DFT results

- stishovite (SiO2) (P42/mnm), (100) surface, 4.2 Å film: DFT (PBEsol) surface formation energy 1.54 J/m^2 [observed: SiO2 (amorphous, fused silica): mean surface energy 0.3 J/m² (approximate, solid-vapour)]
- La$_2$Co$_3$ intermetallic (Cmce, orthorhombic), (1 1 0) face, 6.4 Å film: MACE-MPA-0 (machine-learned potential) surface formation energy 1.05 J/m^2
- Pb$_3$S$_2$Se (P-3m1, trigonal), (10-10) face, 7.3 Å film: SevenNet-0 (machine-learned potential) surface formation energy 0.28 J/m^2
- potassium bismuthate (R-3c, rhombohedral), (11-20) face, 12.1 Å film: PET-OMat-S (machine-learned potential) surface formation energy 0.63 J/m^2